Simulation summary

Compound	Space group	System	Functional	Remark	Surface energy [J/m²]
KHf4Nb2N9 (potassium hafnium niobium nitride)	Cmcm	(001)-oriented surface	DFT (r2SCAN)	-	0.29
Sc3Ge6SbTe12(1-23) surface	P-1	-	DFT (r2SCAN)	-	0.27
ordered Sc0.1Al0.9N(11-21) surface	P3m1	-	DFT (r2SCAN)	may be polar	2.42
HfGa2Al	I-4m2	(110) surface	DFT (r2SCAN)	-	1.72
Rh8CdZn7Sb8 (rhodium cadmium zinc antimonide)	Fm-3m	(111)-oriented surface	r2SCAN+rVV10	-	1.18
ZrOSe(001) surface	P4/nmm	-	r2SCAN+rVV10	-	0.36
Ti4Os5Ge (titanium osmium germanide)	P21/m	(11-1)-oriented surface	DFT (r2SCAN)	-	3.14
CuP15	P21/m	(010) surface	DFT (r2SCAN)	-	0.08
Sr2ZnO3	C2/c	(11-1) surface	DFT (r2SCAN)	-	0.96
Li7AlNb2O10 (lithium aluminum niobium oxide)	P1	(1-10)-oriented surface	DFT (r2SCAN)	-	0.84
UTaC2 (uranium tantalum carbide)	R-3m	(10-14)-oriented surface	DFT (r2SCAN)	-	1.73
BSF(10-12) surface	P3c1	-	r2SCAN+rVV10	may be polar	0.41
Be3GeTe5(201) surface	P1	-	r2SCAN+rVV10	may be polar	0.57
double perovskite Ca2AlNbO6(110) surface	-	-	DFT (r2SCAN)	-	1.41
Y-Zr-Re-Os compound YZrRe2Os2	Cmc21	(112)-oriented surface	DFT (r2SCAN)	-	2.59
Ni5As3 (nickel arsenide)	C2/c	(31-2)-oriented surface, no spin	DFT (r2SCAN)	perhaps lowered by a distortion	0.81
ZnAu2SiSe4(101) surface	I-4	-	DFT (r2SCAN)	-	0.11
EuSi62S	R3m	(10-11) surface	DFT (r2SCAN)	-	1.20
Os2VGe	Fm-3m	(331) surface	r2SCAN+rVV10	-	2.34
NaBiTeSe(10-14) surface	R3m	-	r2SCAN+rVV10	-	0.37
MoSi2-type Au2Al(213) surface	I4/mmm	-	DFT-PBEsol	-	1.15
ScNbN2	P63/mmc	(10-11) surface	DFT (r2SCAN)	-	2.57
chalcopyrite ZnGeAs2(211) surface	I-42d	-	DFT (r2SCAN)	-	0.77
CaNi4B4 (calcium nickel boride)	P42/n	(100)-oriented surface, no spin	DFT (r2SCAN)	-	1.33